First-principles data

* gas-phase reaction SbMe3 → SbMe2 + Me: PBE0-D3(BJ) R(Sb-C_LG) in the reactant, LG = leaving group 2.156 angstrom, summed Wiberg-Mayer bond order to the departing ligand 0.95, relaxed bond stiffness (inverse compliance) of the bond being cleaved 210 N/m, sum of Bader atomic charges over the leaving ligand in the reactant -0.36 e, electronic bond dissociation energy without fragment relaxation 290 kJ/mol
* gas-phase reaction SbH2Et → SbH2 + Et: PBE0-D3(BJ) R(Sb-C_LG) in the reactant, LG = leaving group 2.169 angstrom, summed Wiberg-Mayer bond order to the departing ligand 0.96, relaxed bond stiffness (inverse compliance) of the bond being cleaved 195 N/m, sum of Bader atomic charges over the leaving ligand in the reactant -0.30 e, electronic bond dissociation energy without fragment relaxation 266 kJ/mol
* gas-phase reaction SbPhCl2 → SbCl2 + Ph: PBE0-D3(BJ) R(Sb-C_LG) in the reactant, LG = leaving group 2.127 angstrom, summed Wiberg-Mayer bond order to the departing ligand 0.91, relaxed bond stiffness (inverse compliance) of the bond being cleaved 227 N/m, sum of Bader atomic charges over the leaving ligand in the reactant -0.32 e, electronic bond dissociation energy without fragment relaxation 295 kJ/mol